First-principles data

Crystal & Symmetry & Case & Functional & Result \\
\hline
MoTi & Cmmm, no. 65 & under biaxial strain of +1% in the (001) plane & DFT-PBEsol & density of electronic states g(E) within roughly 0.2 eV on either side of the Fermi level 1.165 states/eV per atom; average band velocity magnitude at E$_F$ 4.494 10⁵ m/s \\
In$_2$Ni$_3$S$_2$ shandite & - & +3% [0001] uniaxial strain & DFT-PBE & density of electronic states g(E) within roughly 0.2 eV on either side of the Fermi level 0.518 states/eV per atom; strain-induced change in total energy 4.366 meV per atom; uniaxial tensile stress (negative in compression) 2.766 GPa \\
WTaN$_2$ & P3m1, no. 156 & (0001) biaxial strain, ε$_∥$ = +4.5%, ε$_⊥$ = 0 & DFT (LDA) & density of electronic states g(E) within roughly 0.2 eV on either side of the Fermi level 0.721 states/eV per atom; average band velocity magnitude at E$_F$ 2.869 10⁵ m/s \\
AlB2-type NbB$_2$ & P6/mmm, no. 191 & - & DFT-PBE & density of electronic states g(E) within roughly 0.2 eV on either side of the Fermi level 0.345 states/eV per atom; average band velocity magnitude at E$_F$ 8.115 10⁵ m/s; orientationally averaged unscreened plasma frequency 8.405 eV; ħω_p,ab 8.295 eV; free-carrier plasma energy in the c direction 8.620 eV; direction-averaged ρλ 6.046 10⁻¹⁶ Ω m² \\
Nb$_3$Hf$_2$ & Fmmm, no. 69 & under biaxial strain of -0.75% in the (100) plane & DFT-PBEsol & density of electronic states g(E) within roughly 0.2 eV on either side of the Fermi level 1.482 states/eV per atom; strain-induced change in total energy 0.786 meV per atom; ⟨σ$_∥$⟩ (tension positive) -0.952 GPa \\
In$_4$Cu$_3$ & I4/mmm, no. 139 & - & DFT-r2SCAN & density of electronic states g(E) within roughly 0.2 eV on either side of the Fermi level 0.352 states/eV per atom \\
Ti$_2$VZrSi$_4$ & Pmm2, no. 25 & - & rev-vdW-DF2 & density of electronic states g(E) within roughly 0.2 eV on either side of the Fermi level 0.572 states/eV per atom \\
ReHfS$_2$Se$_2$ & P$\bar{6}$m2, no. 187 & - & PBE+D3(BJ) & density of electronic states g(E) within roughly 0.2 eV on either side of the Fermi level 0.421 states/eV per atom \\